First-principles data

We ran PBE0-D3(BJ)//ωB97X-D3(BJ) on the dissociative (e,2e) reaction of gas-phase GeH3Cl leading to neutral GeH2Cl and the H⁺ ion (remark: not checked against measurements) and found that its thermodynamic energy threshold E_thr at 0 K is 17.01 eV.

When the silicon–vacancy complex (Si_C–V_C) in 4H-silicon carbide (space group P6_3mc, hexagonal) (4H polytype, charge +2, C1 symmetry, local vibrational mode: the 2nd highest of 2, in a phonon gap) is calculated with RPBE at r2SCAN's lattice (remark: its lab check passed, but had no case like this), the vibrational frequency in the harmonic approximation is 634 cm^-1.